{"formula": "Ca2Co3Au", "sg": "R-3m", "xc": "PBEsol+DMFT", "largest paramagnetic-state d-shell local moment at long times [μB]": 0.952, "maximum short-time (τ = 0) d-shell moment [μB]": 1.594, "mass enhancement m*/m": 3.376}
{"formula": "As2LaNiPd", "sg": "I-4m2", "xc": "PBEsol+DMFT", "largest paramagnetic-state d-shell local moment at long times [μB]": 0.049, "maximum short-time (τ = 0) d-shell moment [μB]": 0.970, "mass enhancement m*/m": 1.179}
{"formula": "GePdSe4", "sg": "P2/m", "xc": "PBEsol+DMFT", "largest paramagnetic-state d-shell local moment at long times [μB]": 0.038, "maximum short-time (τ = 0) d-shell moment [μB]": 0.961}
{"formula": "2H-CrS2", "case": "under +5.4% shear between [11-20] and [0001]", "xc": "PBEsol+DMFT", "largest paramagnetic-state d-shell local moment at long times [μB]": 0.054, "maximum short-time (τ = 0) d-shell moment [μB]": 1.889}
{"formula": "InMn", "sg": "P6/mmm", "case": "+2% [11-20] uniaxial strain", "xc": "PBEsol+DMFT", "largest paramagnetic-state d-shell local moment at long times [μB]": 3.485, "maximum short-time (τ = 0) d-shell moment [μB]": 3.638}
{"formula": "GaInMnTe4", "sg": "I-4", "xc": "PBEsol+DMFT", "remark": "not the ground state", "largest paramagnetic-state d-shell local moment at long times [μB]": 4.760, "maximum short-time (τ = 0) d-shell moment [μB]": 4.786}
{"formula": "PdPtTa2", "sg": "Cmmm", "case": "(001)-plane biaxial strain: +0.5%", "xc": "PBEsol+DMFT", "largest paramagnetic-state d-shell local moment at long times [μB]": 0.036, "maximum short-time (τ = 0) d-shell moment [μB]": 0.826, "mass enhancement m*/m": 1.009}
{"formula": "BaPdSn", "sg": "P63/mmc", "xc": "PBEsol+DMFT", "largest paramagnetic-state d-shell local moment at long times [μB]": 0.014, "maximum short-time (τ = 0) d-shell moment [μB]": 0.581, "mass enhancement m*/m": 1.004}
{"formula": "CaRuY2", "sg": "P4/mmm", "xc": "PBEsol+DMFT", "largest paramagnetic-state d-shell local moment at long times [μB]": 0.071, "maximum short-time (τ = 0) d-shell moment [μB]": 1.454, "mass enhancement m*/m": 1.020}
{"formula": "ordered Mg0.5Cd0.5MoN2", "sg": "P-3m1", "xc": "PBEsol+DMFT", "largest paramagnetic-state d-shell local moment at long times [μB]": 0.000, "maximum short-time (τ = 0) d-shell moment [μB]": 1.659}
{"formula": "CoCu8", "sg": "I4/mmm", "case": "lattice fixed to that of CoNi8", "xc": "PBEsol+DMFT", "largest paramagnetic-state d-shell local moment at long times [μB]": 0.912, "maximum short-time (τ = 0) d-shell moment [μB]": 1.540, "mass enhancement m*/m": 2.026}
{"formula": "CRu3Sc", "sg": "Pm-3m", "xc": "PBEsol+DMFT", "largest paramagnetic-state d-shell local moment at long times [μB]": 0.088, "maximum short-time (τ = 0) d-shell moment [μB]": 1.523, "mass enhancement m*/m": 1.179}